r²SCAN gives the O vacancy in amorphous O0.7143Ta0.2857 (avg. over sites, EF = 0 at the VBM, O2 molecule reference) (remark: the same calculation in HSE06 failed its lab check; a learned potential made the glass) a formation energy of the +2 charge state of -1.73 eV, a formation energy of the +1 charge state of 1.83 eV, a formation energy of the 0 charge state of 5.26 eV, a formation energy of the -1 charge state of 9.15 eV and a formation energy of the -2 charge state of 12.90 eV.
r²SCAN predicts that a Bi substitutional on Hf in amorphous O0.6667Hf0.3333 (site average, Fermi energy at the valence band edge, μ_Bi from rhombohedral Bi, μ_Hf from hcp Hf) (remark: the same calculation in HSE06 failed its lab check; a learned potential made the glass) has a formation energy of the +1 charge state of 7.88 eV, a formation energy of the 0 charge state of 8.89 eV, a formation energy of the -1 charge state of 9.72 eV and a formation energy of the -2 charge state of 13.75 eV.